Calculated properties

pristine m-ZrO₂(1̄11), ordered monolayer of the phosphonic acid C2H7O3P (R-PO(OH)2 → RPO3H* + H*, R = ethyl, H* on a surface anion), Γ = 2.25 molecules nm⁻², 1/cell | BEEF-vdW on rev-vdW-DF2 geometries (remark: not checked against measurements; protons moved, so the layer isn't quite the equation's product) | monolayer formation energy per molecule from the uncoated substrate and the vapor (negative values favorable) -2.89 eV
cubic yttrium sesquioxide in Ia3̄, Bi replacing Y, at the 8a Wyckoff position with 6 O nearest neighbours, average distance 2.28 Å | DFT-HSE06 (remark: spin-orbit coupling matters here, and is left out; the host's gap may be too narrow) | transition level (+2/0) above Ev 1.80 eV | transition level (+2/0) below Ec 3.86 eV | transition level (0/-2) above Ev 4.69 eV | transition level (0/-2) below Ec 0.97 eV
lone Sb atom on free-standing graphene with a divacancy edge-decorated by one H per rim atom (4 rim atoms) | RPBE on r2SCAN+rVV10 geometries (remark: not checked against measurements) | cross-layer diffusion barrier starting at the landing site 2.76 eV
clean TiN(100) surface, benzenethiol adsorbed, 1.16 nm² surface unit cell, gas-phase pressure of 10 Pa | transition-state theory on optB88-vdW//r2SCAN+rVV10 (remark: not checked against measurements) | log10 of the equilibrium fractional coverage by the intact molecule at 250 °C, ignoring reactions -2.6
wurtzite AlN with Si on an Al site and C on an N site, paired, at the 180° domain wall on (101̄0), IDB* zigzag boundary, defect charge q = 0, at (0.333, 0.667, 0) and (0.333, 0.667, -0.5) in units of the non-polar parent's lattice vectors, sheet density of one defect per 93 Å², wall translated with a flat profile | HSE06 on r2SCAN+rVV10 geometries (remark: not checked against measurements) | energy barrier for the DW to step through the point defect, easy direction of motion 2.342 eV | migration barrier for the domain-wall step through the defect, harder direction 3.385 eV | Ea for domain-wall motion past the defect (overall, easy direction) 3.263 eV | overall migration barrier of the domain wall past the defect in the harder direction 3.938 eV | domain-wall motion barrier without the defect, for the same wall area 3.071 eV
amorphous InGaZnO_x (In/Ga/Zn molar ratio 2/2/1), O atom (bonded to 3 In and 1 Ga; 3.91 Å from the defect) at interstitial H (charge +1; as a hydroxyl; nearest metals In at 2.6 Å, In at 2.8 Å, In at 2.9 Å, In at 3.0 Å and Ga at 3.1 Å) | LAK on r2SCAN geometries (remark: such values missed their lab check; a learned potential made the glass) | C_Q(¹⁷O) -1.80 MHz
non-crystalline In-Zn oxide of metal composition In:Zn = 1:3, Zn atom (bonded to 4 O; 3.38 Å from the defect) at an O vacancy (charge 0; the missing O was bonded to 2 In and 1 Zn; nearest metals Zn at 1.6 Å, In at 1.9 Å, In at 2.3 Å, Zn at 2.7 Å and Zn at 3.1 Å) | DFT-r2SCAN (remark: such values missed their lab check; a learned potential made the glass; it may ionize in a larger cell) | zinc-67 quadrupolar coupling C_Q 45.8 MHz | EFG tensor asymmetry 0.29
adatom of aluminum on the P6/mmm Zr₄Al₃(101̄1) surface with a top layer of both aluminum and zirconium, most stable of the surface-atom displacements tried in the original surface cell | DFT-PBEsol (remark: not checked against measurements) | effective formation energy, measured from the perfectly stoichiometric bulk crystal at 300 °C 0.98 eV
gaseous VOCl2, name: dichlorooxovanadium | r2SCAN-D4//ωB97X-D3(BJ) (remark: not checked against measurements) | VIE 9.85 eV | adiabatic ionization energy 9.56 eV | EA_v 2.24 eV | EA_adiab 2.57 eV | vertical detachment energy of the anion 2.89 eV
low-density amorphous InGaZnO₄ (4.75 g/cm³), In atom (bonded to 5 O; 3.15 Å from the defect) at interstitial H (charge -1; as a hydroxyl; nearest metals Ga at 2.5 Å, Zn at 2.7 Å, In at 2.8 Å, In at 3.1 Å and In at 3.1 Å) | DFT-r2SCAN (remark: not checked against measurements; a learned potential made the glass; metals trap two of the electrons, and in HSE06 such forms are almost never as stable as charge +1; includes a lasting rearrangement of the glass; without the cell's charged background, about 0.2 eV higher per unit of positive charge; with the core hole its sign may differ) | initial-state In 1s core-level binding energy shift relative to the In average in the defect-free film 0.36 eV | initial-state In 1s core-level binding energy shift relative to the same atom in the defect-free structure 0.37 eV
the reaction SiCl* → Cl* + Si* on Ni-terminated δ-Ni2Si(100) (axes b < a < c) | RPBE//rev-vdW-DF2 (remark: the saddle is mainly another motion than the bond's breaking) | intrinsic activation energy of the surface step, from the adsorbed reactant 0.52 eV
gas-phase reaction TaCl₅ + N₂H₄ → Ta(NH₂NH)Cl₄ + HCl | transition-state theory with Eckart tunneling on PBE0-D3(BJ)//ωB97X-D3(BJ) (remark: the same calculation in ωB97M-V missed its lab check on rates; overstated, as the saddle lies below the reactants) | log10 rate constant (cm3 molecule-1 s-1, 100 °C, high-P limit) -14.0 | log10 rate constant (cm3 molecule-1 s-1, 200 °C, high-P limit) -14.3 | log10 rate constant (cm3 molecule-1 s-1, 300 °C, high-P limit) -14.4 | log10 rate constant (cm3 molecule-1 s-1, 400 °C, high-P limit) -14.5